optPBE-vdW gives Si5C (space group P3m1) (+1.6% biaxial strain in the (0001) plane, other dimensions held) a density of states within about 0.2 eV of the Fermi level of 0.052 states/eV per atom, an energy relative to the unstrained cell of 6.066 meV/atom and a mean in-plane stress, positive in tension of 3.449 GPa.
r²SCAN+D3(BJ)-ATM predicts that Na2HOCl (space group P21/m) has a lowest optical phonon at the zone centre (negative if imaginary) of 73.35 cm⁻¹, a mean electronic relative permittivity of 2.362 and a long-wavelength refractive index (mean over directions) of 1.537.
PBEsol gives HgHfCl6 (space group R-3) (uniaxial strain ∥ [0001]: +4.5%) an energy relative to the unstrained cell of 5.344 meV/atom and a uniaxial stress, positive in tension of 1.533 GPa.
PBEsol predicts that Al4LaY (space group F-43m) has a volume of 21 Å³ per atom.